{"formula": "Bi2NiO6", "sg": "Pbcn", "xc": "r2SCAN", "cell volume per atom [Å3/atom]": 12.3}
{"formula": "Li3Hf2Zr2Ni4In3Pb", "sg": "Cm", "case": "temperature: 300, bands: hse06, carriers: electrons, doping: 19", "xc": "perturbation theory (r2SCAN)", "ε∞ used in AMSET": 22.0}
{"formula": "(SF3)(BF4)", "sg": "I-42m", "xc": "r2SCANh", "calculated lowest direct bandgap [eV]": 7.52, "volumetric mass density [g cm⁻³]": 1.59, "E_hull (compound itself excluded from the hull) [meV/atom]": 7}
{"formula": "ZnBe2N2", "sg": "Cmc21", "xc": "HSE06", "calculated Eg [eV]": 3.21}
{"formula": "Ba2Sr2Bi3SnO12", "sg": "R-3", "xc": "r2SCAN+rVV10", "cell volume per atom [Å3/atom]": 15.4}
{"formula": "Li4Si2H", "sg": "Cmmm", "xc": "r2SCAN, harmonic", "lowest Γ-point optical phonon frequency (r2SCAN, negative if imaginary) [cm⁻¹]": 154, "highest Γ-point phonon frequency without LO-TO splitting (r2SCAN) [cm⁻¹]": 1058, "minimum r2SCAN phonon frequency at cell-doubling zone-boundary points (negative if imaginary) [cm⁻¹]": -60, "phonon ω_min (r2SCAN, negative if imaginary, else 0) [cm⁻¹]": -60, "highest phonon frequency calculated with r2SCAN [cm⁻¹]": 1084}
{"formula": "Co2Ti10N5I3", "sg": "P-4m2", "xc": "PBEsol", "remark": "the magnetic order is undecided", "maximum local magnetic moment [Bohr magnetons]": 1.52, "magnetization [T]": 0.07, "unsigned degree of spin polarisation at EF [%]": 28, "E(lowest non-FM order) − E(FM) [meV per magnetic atom]": -1}
{"formula": "LiPdH3", "sg": "R-3c", "case": "spin-orbit: if heavy", "xc": "r2SCAN with the coupling to phonons", "linear specific heat coefficient γel (r2SCAN, incl. any SOC correction) [mJ/(mol K²)]": 1.93}